compound, case, theory, remark, ground-state Bader charge of Si [e], "final-state Bader charge of Si, including the core-hole charge [e]"
"Si(100)-(2×1), with one OH and one H on each dimer, and every OH on the same side of the row", "surface Si atom (bonded to H and 2 Si, and to C of the adsorbate; 1.5 Å below the adsorbate-free surface's top heavy atom) beside reacted hexafluorobutadiene (split into C4F5 (on Si) and F (on Si)), coverage 0.85 per nm²", r2SCAN on r2SCAN+rVV10 geometries, other products may be lower, 1.29, 0.10